Computed values

compound & case & theory & remark & result \\
\hline
substitutional ruthenium impurity on a host site 0.7 Å below the stepped (211) face of rhodium & - & RPBE on rescaled rev-vdW-DF2 geometries & the same calculation in rev-vdW-DF2 missed its lab check on pure metals & substitution energy (Ru taken from solid Ru, Rh returned to solid Rh) 0.24 eV; segregation energy (from the like site 4.5 Å deep, negative if this site is favored) 0.19 eV \\
substitutional platinum impurity on a host site 2.3 Å below the stepped (10-15) face of ruthenium & - & r2SCAN+rVV10 on rescaled rev-vdW-DF2 geometries & the same calculation in rev-vdW-DF2 missed its lab check on pure metals & substitution energy (Pt taken from solid Pt, Ru returned to solid Ru) 0.21 eV; segregation energy (from the like site 3.9 Å deep, negative if this site is favored) 0.24 eV \\
substitutional Ru at the Ni site 1.6 Å below the Ni/Si-terminated NiSi(010) surface & axes chosen so that b < a < c & r2SCAN+rVV10 on rescaled rev-vdW-DF2 geometries & the same calculation in rev-vdW-DF2 missed its lab check on pure metals & substitution energy (Ru taken from solid Ru, Ni returned to ferromagnetic solid Ni) 0.03 eV; segregation energy (from the like site 5.0 Å deep, negative if this site is favored) -0.02 eV \\
Mo(100) with one top-layer Mo atom replaced by In & - & rev-vdW-DF2 & this method missed its lab check on pure metals & substitution energy (In taken from gaseous InH3 minus 3/2 H2, Mo returned to solid Mo) -3.75 eV; segregation energy (from the like site 4.6 Å deep, negative if this site is favored) -3.03 eV \\
Ta in place of one Si atom 2.5 Å below the Si-terminated tetragonal MoSi2(112) surface & - & r2SCAN+rVV10 on rescaled rev-vdW-DF2 geometries & the same calculation in rev-vdW-DF2 missed its lab check on pure metals & substitution energy (Ta taken from solid Ta, Si returned to solid Si) 1.29 eV; segregation energy (from the like site 4.4 Å deep, negative if this site is favored) -0.39 eV \\
I in place of one Si atom in the top plane of the Si-terminated C54-TiSi2(111) surface & axes a < b < c, I relaxes off the site & RPBE on rescaled rev-vdW-DF2 geometries & the same calculation in rev-vdW-DF2 missed its lab check on pure metals; the clean surface is partly reconstructed & substitution energy (I taken from gaseous HI minus ½ H2, Si returned to solid Si) -1.04 eV; segregation energy (from the like site 4.4 Å deep, negative if this site is favored) -4.24 eV \\
substitutional carbon impurity on a host site 0.7 Å below the stepped (211) face of iridium & off-site relaxation of C & rev-vdW-DF2 & this method missed its lab check on pure metals; metastable, as a structure with a displaced host atom lies over 1 eV lower & substitution energy (C taken from gaseous CH4 minus 2 H2, Ir returned to solid Ir) 3.36 eV; segregation energy (from the like site 4.6 Å deep, negative if this site is favored) -0.94 eV \\